Calculated properties

optB86b-vdW on r2SCAN geometries gives Ca impurity in TiSi2 (titanium disilicide) in #63 (chemical potentials bounded by the elemental phases or spontaneous vacancy formation, competing compounds not considered) (remark: the same calculation in r2SCAN missed its lab check) an equilibrium activation energy of diffusion by Si vacancies, from its most stable site (Ti-rich) of 0.37 eV and an equilibrium activation energy of diffusion by Si vacancies, from its most stable site (Si-rich) of 3.17 eV.
PBEsol on r2SCAN geometries gives In impurity in CoSi2 (cobalt disilicide) in #225 (chemical potentials bounded by the elemental phases or spontaneous vacancy formation, competing compounds not considered) (remark: the same calculation in r2SCAN missed its lab check; may not be converged with the cell's size; this route is in doubt) an equilibrium activation energy of diffusion by Si vacancies, from its most stable site (Co-rich) of 2.60 eV and an equilibrium activation energy of diffusion by Si vacancies, from its most stable site (Si-rich) of 3.47 eV.
r²SCAN predicts that Al impurity in IrSi (iridium monosilicide) in #62 (chemical potentials bounded by the elemental phases or spontaneous vacancy formation, competing compounds not considered) (remark: this method missed its lab check) has an equilibrium activation energy of diffusion by Si vacancies, from its most stable site (Ir-rich) of 3.09 eV and an equilibrium activation energy of diffusion by Si vacancies, from its most stable site (Si-rich) of 5.79 eV.
RPBE on r2SCAN geometries gives Pt impurity in RhSi (rhodium silicide) in #62 (chemical potentials bounded by the elemental phases or spontaneous vacancy formation, competing compounds not considered) (remark: the same calculation in r2SCAN missed its lab check; this route is in doubt) an equilibrium activation energy of diffusion by Si vacancies, from its most stable site (Rh-rich) of 2.44 eV and an equilibrium activation energy of diffusion by Si vacancies, from its most stable site (Si-rich) of 7.18 eV.